Calculated properties

crystal  space group  functional  theoretical Eg [eV]
WSeTe  P-3m1  HSE06@PBE  0.9